Computed values

1. LaCo4B (P6/mmm): HSE06 (remark: doubtful: the cells may be in different spin or electronic states, so their differences needn't come from the stated change) density of states within about 0.4 eV of the Fermi level 0.519 states/eV per atom, spin polarisation near the Fermi level -36.43 %, largest spin moment on one atom 2.124 μB
2. ordered Si0.5Ge0.25Sn0.25 (R-3m): r²SCAN+rVV10 density of states within about 0.4 eV of the Fermi level 0.044 states/eV per atom